DFT results

r2SCAN+SOC run on ordered Ge0.5Si0.5C (space group Ama2, orthorhombic), (100)-oriented surface, slab thickness = 13.2 Å (remark: doubtful: it includes the strain energy of another functional's geometry) finished: surface energy per unit area = -0.27 J m⁻²
DFT (LDA) run on Ti3Ta2NbRu6 (space group P4mm, tetragonal), neutral Ti vacancy (VTi) (site 1 of 3), supercell size: 24 atoms, reference: pure elements (remark: doubtful: it includes the strain energy of another functional's geometry) finished: energy of formation = 2.62 eV
DFT-r2SCAN run on Pb3Sn3SeTe5 (space group P2/m, monoclinic), (110)-oriented surface, slab thickness = 3.9 Å finished: mean nearest-neighbour (NN) spacing = 2.901 angstrom, geometric slab thickness excluding atomic radii = 2.271 angstrom, separation of the closest pair of atoms = 2.792 angstrom
PBEsol+DMFT run on CaNbB4 (space group P6/mmm), (11-20) surface, 4.6 Å film finished: maximum long-time d-shell magnetic moment in the paramagnetic phase = 0.098 Bohr magnetons, max. d-shell μ_inst = 1.692 Bohr magnetons, quasiparticle mass enhancement = 1.039